First-principles data

| crystal | space group | system | functional | remark | result |
|---|---|---|---|---|---|
| SnLi2SSe2 | Imm2 | - | DFT-PBEsol | doubtful | mean electronic relative permittivity 5.816; long-wavelength refractive index (mean over directions) 2.412 |
| CuLa3O6 | P2/m | - | r2SCAN+D3(BJ) | - | mean electronic relative permittivity 5.305; long-wavelength refractive index (mean over directions) 2.303 |
| ordered Al0.5Ga1.5S2Te | Cm | - | DFT-PBEsol | - | mean electronic relative permittivity 6.638; long-wavelength refractive index (mean over directions) 2.576 |
| ZnAg2SiS4 | I-4 | - | r2SCAN+D3(BJ)-ATM | - | mean electronic relative permittivity 5.882; long-wavelength refractive index (mean over directions) 2.425; birefringence (extraordinary less ordinary index) -0.075 |
| ordered Mg0.25Cd0.75S0.5Se0.5 | Fmm2 | - | DFT-PBEsol | doubtful | mean electronic relative permittivity 6.192; mean lattice thermal conductivity at 300 K 5.421 W/(m K); mean lattice thermal conductivity at 300 K with a single isotope of each element 5.526 W/(m K); long-wavelength refractive index (mean over directions) 2.488 |
| AlK3P2 | Ibam | - | DFT-PBEsol | doubtful | mean electronic relative permittivity 6.015; long-wavelength refractive index (mean over directions) 2.453 |
| BaSrScSbO6 | F-43m | - | DFT-PBEsol | - | mean electronic relative permittivity 4.432; long-wavelength refractive index (mean over directions) 2.105; birefringence (extraordinary less ordinary index) 0.000 |
| NaAcPb2SeS3 | Immm | - | DFT-PBEsol | doubtful | mean electronic relative permittivity 11.00; long-wavelength refractive index (mean over directions) 3.317 |
| TaAl2AsO8 | Cmmm | - | N12 | doubtful | mean electronic relative permittivity 4.391; long-wavelength refractive index (mean over directions) 2.095 |
| Rb2AsBr5 | I4mm | - | DFT (r2SCAN) | - | mean electronic relative permittivity 3.266; long-wavelength refractive index (mean over directions) 1.807; birefringence (extraordinary less ordinary index) -0.200 |
| Pb2SrO2Cl2 | C2/m | - | DFT (r2SCAN) | - | mean electronic relative permittivity 3.925; long-wavelength refractive index (mean over directions) 1.981 |
| InCd2AgS4 | I-42m | -4.5% (001) biaxial strain, out-of-plane dimension fixed | HLE16 | - | mean electronic relative permittivity 4.582; long-wavelength refractive index (mean over directions) 2.140 |
| AuCs3C4N4 | R3c | - | DFT-PBEsol | - | mean electronic relative permittivity 2.738; long-wavelength refractive index (mean over directions) 1.655; birefringence (extraordinary less ordinary index) 0.005 |
| CaMg2Se3 | Immm | - | DFT-PBEsol | - | mean electronic relative permittivity 6.476; long-wavelength refractive index (mean over directions) 2.545 |
| Au2Y2SO3 | Pm | - | DFT (r2SCAN) | - | mean electronic relative permittivity 5.433; long-wavelength refractive index (mean over directions) 2.331 |
| LiHfNO | Pmmn | - | DFT (LDA) | - | mean electronic relative permittivity 6.148; long-wavelength refractive index (mean over directions) 2.479 |
| Lu2BiSbO6 | R3 | - | GAM | - | mean electronic relative permittivity 4.110; long-wavelength refractive index (mean over directions) 2.027; birefringence (extraordinary less ordinary index) -0.057 |
| Mg6SSe2Te3 | Pm | +2.4% biaxial strain in the (100) plane | r2SCAN+D3(BJ)-ATM | - | mean electronic relative permittivity 4.634; long-wavelength refractive index (mean over directions) 2.153 |
| Al2SnSe | I-42d | - | r2SCAN+D3(BJ) | - | mean electronic relative permittivity 11.06; long-wavelength refractive index (mean over directions) 3.326 |
| Si2GeO6 | Cc | - | DFT (r2SCAN) | - | mean electronic relative permittivity 2.535; long-wavelength refractive index (mean over directions) 1.592 |
| ZnSnPb2Se4 | Pm | keeping the Pb2SnZnS4 lattice | DFT (r2SCAN) | - | mean electronic relative permittivity 9.755; long-wavelength refractive index (mean over directions) 3.123 |
| La3KCs2Te3Se3 | P1 | - | DFT (r2SCAN) | - | mean electronic relative permittivity 5.128; long-wavelength refractive index (mean over directions) 2.264 |
| ordered BaGa2Se1.5S0.5Te2 | Pm | - | DFT (r2SCAN) | - | mean electronic relative permittivity 6.163; long-wavelength refractive index (mean over directions) 2.483 |
| ordered Sr0.5Ca0.5Ag2S2 | C2/m | - | DFT-PBEsol | doubtful | mean electronic relative permittivity 7.882; long-wavelength refractive index (mean over directions) 2.807 |
| Cs2Na2Mg4SbAs3 | I4mm | -2.4% biaxial strain in the (001) plane | DFT-PBEsol | doubtful | mean electronic relative permittivity 7.559; long-wavelength refractive index (mean over directions) 2.749 |
| Cs2Pb2STe2 | C2/m | - | DFT-PBEsol | doubtful | mean electronic relative permittivity 6.978; long-wavelength refractive index (mean over directions) 2.642 |
| K2HgBr4 | C2/m | - | r2SCAN+D3(BJ)-ATM | - | mean electronic relative permittivity 3.311; long-wavelength refractive index (mean over directions) 1.819 |
| NaIn2I3 | Immm | - | DFT (r2SCAN) | - | mean electronic relative permittivity 5.466; long-wavelength refractive index (mean over directions) 2.338 |
| BaSr2PbSb2O | I4mm | - | DFT-PBEsol | doubtful | mean electronic relative permittivity 17.46; long-wavelength refractive index (mean over directions) 4.179 |
| Bi2GeO5 | Cmc21 | - | r2SCAN+D3(BJ) | - | mean electronic relative permittivity 4.835; long-wavelength refractive index (mean over directions) 2.199 |
| InTl2Cs3O6 | C2/m | - | DFT-PBEsol | - | mean electronic relative permittivity 5.358; long-wavelength refractive index (mean over directions) 2.315 |
| CaMg2Al2N4 | Cm | - | AK13 | - | mean electronic relative permittivity 4.540; long-wavelength refractive index (mean over directions) 2.131 |